[r²SCAN+rVV10] Ga2GeTe (I-42d), (110) slab, Ga-terminated, with GeTe beneath: mean tensile surface stress (τ11 + τ22)/2 = 0.6 N/m
[r2SCAN meta-GGA] Pt2Mo-type VNi2 (Immm), (001) surface, ending in Ni over V: mean tensile surface stress (τ11 + τ22)/2 = 2.2 N/m
[r2SCAN meta-GGA] Cs2TeO4 (Pnma), (001) surface, ending in Cs over 2 O: mean tensile surface stress (τ11 + τ22)/2 = 0.1 N/m
[r2SCAN meta-GGA] cubic SrRuO3 (Pm-3m), (221) surface, ending in half a plane of RuO2 over SrO: mean tensile surface stress (τ11 + τ22)/2 = 0.1 N/m
[r2SCAN meta-GGA] SnMo6Se8 (R-3), (11-20) slab, terminated by a half layer of Se, with a half layer of Se and Mo beneath: mean tensile surface stress (τ11 + τ22)/2 = 0.4 N/m
[r2SCAN meta-GGA] CdRh2O4 (Fd-3m), (110) surface, ending in half a plane of Rh over O: mean tensile surface stress (τ11 + τ22)/2 = 1.9 N/m
[r2SCAN meta-GGA] Dy2CoGe2 (C2/m), (001) slab, Dy-terminated, with Ge beneath: mean tensile surface stress (τ11 + τ22)/2 = 2.1 N/m
[r²SCAN+rVV10] Sr3Au4Sb2 (C2/m), (010) slab, Sr3Au4Sb2-terminated, with Sr3Au4Sb2 beneath: mean tensile surface stress (τ11 + τ22)/2 = 1.0 N/m
[r2SCAN meta-GGA] Eu5Pb3 (I4/mcm), (100) slab, Eu-terminated, with Pb beneath: mean tensile surface stress (τ11 + τ22)/2 = -0.5 N/m
[r²SCAN+rVV10] Cs2PSe5 (P-1), (001) slab, Se-terminated, with Cs beneath: mean tensile surface stress (τ11 + τ22)/2 = 0.3 N/m
[r2SCAN meta-GGA] Y12Ni6Pb (Im-3), (211) slab, Y-terminated, with a half layer of Y and Ni beneath: mean tensile surface stress (τ11 + τ22)/2 = 0.8 N/m
[r²SCAN+rVV10] C12H8Ag2FeN8 (C2/c), (001) slab, terminated by a half layer of Ag, with CH beneath: mean tensile surface stress (τ11 + τ22)/2 = -0.1 N/m
[r2SCAN meta-GGA] LuNi4Cd (F-43m), (110) slab, terminated by a half layer of Ni, with LuNi2Cd beneath: mean tensile surface stress (τ11 + τ22)/2 = 1.7 N/m
[r2SCAN meta-GGA] MoSn2 (P6_222), (0001) slab, terminated by a half layer of Sn, with Sn beneath: mean tensile surface stress (τ11 + τ22)/2 = 0.2 N/m
[r2SCAN meta-GGA] GdCu2Si2 (I4/mmm), (001) slab, terminated by a half layer of Gd, with Si beneath: mean tensile surface stress (τ11 + τ22)/2 = 0.5 N/m
[r2SCAN meta-GGA] sigma-Ta2Al (P4_2/mnm), (100) slab, Al-terminated, with 2 Ta beneath: mean tensile surface stress (τ11 + τ22)/2 = 2.2 N/m
[r2SCAN meta-GGA] ScAg2Al (Fm-3m), (100) slab, terminated by a half layer of Ag, with ScAl beneath: mean tensile surface stress (τ11 + τ22)/2 = 1.7 N/m
[r2SCAN meta-GGA] CaRu2Al10 (Cmcm), (111) slab, terminated by a half layer of Ru, with Al beneath: mean tensile surface stress (τ11 + τ22)/2 = 1.4 N/m
[r2SCAN meta-GGA] Ti3Al (P6_3/mmc), (0001) slab, Ti3Al-terminated, with Ti3Al beneath: mean tensile surface stress (τ11 + τ22)/2 = 1.1 N/m
[r2SCAN meta-GGA] SmOs4B4 (P4_2/n), (001) slab, Os2B2-terminated, with Sm beneath: mean tensile surface stress (τ11 + τ22)/2 = 2.6 N/m
[r2SCAN meta-GGA] TaWB (Cmcm), (001) slab, terminated by a half layer of TaWB, with TaWB beneath: mean tensile surface stress (τ11 + τ22)/2 = 3.6 N/m
[r2SCAN meta-GGA] Zr3Ge (P42/n), (100) surface, ending in Zr over Ge and Zr: mean tensile surface stress (τ11 + τ22)/2 = 1.3 N/m
[r2SCAN meta-GGA] Mg2Ag2In (C2/c), (010) slab, Mg2Ag2-terminated, with In beneath: mean tensile surface stress (τ11 + τ22)/2 = 0.8 N/m
[r2SCAN meta-GGA] TiNiSi-type YPdAl, (001) slab, Y-terminated, with Pd beneath: mean tensile surface stress (τ11 + τ22)/2 = 2.3 N/m
[r2SCAN meta-GGA] 3R-AgInO2, (11-20) slab, AgInO2-terminated, with AgInO2 beneath: mean tensile surface stress (τ11 + τ22)/2 = 0.5 N/m
[r2SCAN meta-GGA] Hf5Si4 (P41212), (110) surface, ending in half a plane of Hf over 2 Si: mean tensile surface stress (τ11 + τ22)/2 = 1.8 N/m
[r2SCAN meta-GGA] Ca2MnIr3 (R-3m), (01-12) slab, terminated by a half layer of MnIr, with Ca beneath: mean tensile surface stress (τ11 + τ22)/2 = 1.7 N/m
[r2SCAN meta-GGA] Ruddlesden–Popper Sr3Ti2O7 (I4/mmm), (101) slab, terminated by a half layer of O, with TiO, O and Sr beneath: mean tensile surface stress (τ11 + τ22)/2 = 0.9 N/m
[r2SCAN meta-GGA] Fe2MnAl (I4mm), (112) slab, Fe2MnAl-terminated, with Fe2MnAl beneath: mean tensile surface stress (τ11 + τ22)/2 = 1.2 N/m
[r2SCAN meta-GGA] PtGe2 (Pnnm), (010) slab, Ge-terminated, with Pt beneath: mean tensile surface stress (τ11 + τ22)/2 = -1.4 N/m
[r2SCAN meta-GGA] V3CP (Cmcm), (100) slab, V3CP-terminated, with V3CP beneath: mean tensile surface stress (τ11 + τ22)/2 = 0.5 N/m
[r2SCAN meta-GGA] TmIr2 (Fd-3m), (311) surface, ending in half a plane of Ir over Tm: mean tensile surface stress (τ11 + τ22)/2 = 2.9 N/m